Sr$_3$V$_2$O$_8$ (C2, No. 5) was studied in GGA-PBEsol, where its lowest optical phonon at the zone centre (negative if imaginary) equals -73.10 cm⁻¹. Within r²SCAN+rVV10, a neutral Te-on-As antisite defect in Pd$_7$ZnAs$_2$Te$_2$ (I4/mmm, No. 139) (24-atom cell, from the pure elements) is found to have a formation energy of 0.05 eV. P substituting for N in AgNCO (R-3) (1 in 6) was studied in HSE, where its theoretical widest gap near the Fermi level equals 2.035 eV and its theoretical gap between filled and empty levels equals 2.035 eV. NbPt$_6$Ga (P4/mmm, No. 123) was studied in r²SCAN, where its lattice constant a equals 3.951 Å and its lattice constant c equals 7.862 Å.